Crystal & Space group & System & Functional & Result \\
\hline
SrY2Si3O10 & P-1 & neutral Y vacancy, site 2i at 0.36 0.75 0.99, Y-rich & r2SCAN meta-GGA & formation energy without structural relaxation 17.01 eV \\
In4Te3 & Pnnm & neutral Te vacancy, site 4g at 0.36 0.78 0, Te-rich & r²SCAN+rVV10 & formation energy without structural relaxation 2.74 eV \\
half-Heusler MgNiSb & - & neutral vacancy on the Sb sublattice (V$_\text{Sb}$), μ_Sb at the Sb-rich limit & r2SCAN meta-GGA & formation energy without structural relaxation 3.89 eV \\
SrBiS2F & P4/nmm & neutral S vacancy, site 2c at 0.25 0.25 0.39, S-rich & r²SCAN+rVV10 & formation energy without structural relaxation 2.30 eV \\
TlTaOBr$_2$Cl$_2$ & C2, No. 5 & neutral vacancy on the Ta sublattice (V$_\text{Ta}$), μ_Ta at the Ta-rich limit & r²SCAN+rVV10 & formation energy without structural relaxation 15.62 eV \\
zircon-type ScVO4 & I41/amd & neutral O vacancy, O-rich & r2SCAN meta-GGA & formation energy without structural relaxation 5.73 eV; change in total magnetic moment 0.0 Bohr magnetons \\
full-Heusler Rh$_2$MnSn & - & neutral vacancy on the Sn sublattice (V$_\text{Sn}$), μ_Sn at the Sn-rich limit & r2SCAN meta-GGA & formation energy without structural relaxation 3.17 eV \\
Ba$_2$MoO$_5$ & Pna2$_1$, No. 33 & neutral vacancy on the Mo sublattice (V$_\text{Mo}$), μ_Mo at the Mo-rich limit & r2SCAN meta-GGA & formation energy without structural relaxation 17.47 eV \\
La2ZnRhO6 & P21/c & neutral Rh vacancy, Rh-rich & r2SCAN meta-GGA & formation energy without structural relaxation 7.86 eV \\
SrYSi$_4$N$_7$ & P6$_3$mc, No. 186 & neutral vacancy on the Y sublattice (V$_\text{Y}$), μ_Y at the Y-rich limit & r2SCAN meta-GGA & formation energy without structural relaxation 13.08 eV \\
Heusler ScPd2Sn & Fm-3m & neutral Sn vacancy, Sn-rich & r2SCAN meta-GGA & formation energy without structural relaxation 2.66 eV \\
LaPd$_2$In & P6$_3$/mmc, No. 194 & neutral vacancy on the In sublattice (V$_\text{In}$), μ_In at the In-rich limit & r2SCAN meta-GGA & formation energy without structural relaxation 2.38 eV \\
Zr2V2C3 & C2/m & neutral Zr vacancy, Zr-rich & r2SCAN meta-GGA & formation energy without structural relaxation 6.91 eV \\
magnesium orthovanadate & Cmce, No. 64 & neutral vacancy on the O sublattice (v$_\text{O}$), 16g site at (0.23, 0.12, 0.5), under O-rich conditions & r2SCAN meta-GGA & formation energy without structural relaxation 5.84 eV \\
Y2GeO5 & C2/c & neutral Ge vacancy, Ge-rich & r2SCAN meta-GGA & formation energy without structural relaxation 12.10 eV \\
Nb$_4$VS$_8$ & P6$_3$/mmc, No. 194 & neutral vacancy on the Nb sublattice (v$_\text{Nb}$), Wyckoff position 2b (0, 0, 0.25), in the Nb-rich limit & r2SCAN meta-GGA & formation energy without structural relaxation 6.11 eV \\
lithium hexafluororhodate(IV) & P4$_2$/mnm, No. 136 & neutral vacancy on the Rh sublattice (V$_\text{Rh}$), μ_Rh at the Rh-rich limit & r2SCAN meta-GGA & formation energy without structural relaxation 12.57 eV \\
Cu$_6$Sn$_5$ & C2/c, No. 15 & neutral vacancy on the Sn sublattice (V$_\text{Sn}$), 4e site (0, 0.8, 0.25), under Sn-rich conditions & r2SCAN meta-GGA & formation energy without structural relaxation 1.20 eV \\
LuMn4Al8 & I4/mmm & neutral Al vacancy, site 8i at 0.34 0 0, Al-rich & r2SCAN meta-GGA & formation energy without structural relaxation 2.29 eV \\
Sr2Cu2ZnO2S2 & I4/mmm & neutral Zn vacancy, Zn-rich & r2SCAN meta-GGA & formation energy without structural relaxation 3.67 eV \\
beta-Mn$_3$Al$_9$Si & - & neutral vacancy on the Si sublattice (V$_\text{Si}$), μ_Si at the Si-rich limit & r2SCAN meta-GGA & formation energy without structural relaxation 2.29 eV \\
Cr$_3$Ir & Pm$\bar{3}$n, No. 223 & neutral vacancy on the Ir sublattice (V$_\text{Ir}$), μ_Ir at the Ir-rich limit & r2SCAN meta-GGA & formation energy without structural relaxation 3.41 eV \\
LaFe$_9$Si$_4$ & I4/mcm, No. 140 & neutral vacancy on the Si sublattice (V$_\text{Si}$), μ_Si at the Si-rich limit & r2SCAN meta-GGA & formation energy without structural relaxation 3.07 eV \\
SrNi$_4$Sn$_2$ & I4/mcm, No. 140 & neutral vacancy on the Sn sublattice (V$_\text{Sn}$), μ_Sn at the Sn-rich limit & r2SCAN meta-GGA & formation energy without structural relaxation 3.66 eV \\
ScSiSe$_3$ & R$\bar{3}$, No. 148 & neutral vacancy on the Sc sublattice (V$_\text{Sc}$), μ_Sc at the Sc-rich limit & r²SCAN+rVV10 & formation energy without structural relaxation 7.96 eV \\
Sr$_2$Cu$_2$CoO$_2$S$_2$ & I4/mmm, No. 139 & neutral vacancy on the Cu sublattice (V$_\text{Cu}$), μ_Cu at the Cu-rich limit & r2SCAN meta-GGA & formation energy without structural relaxation 0.20 eV \\